Calculations on PbH₃Br (Cmc2₁, #36) with GLLB-SC yield a calculated band gap of 5.4 eV.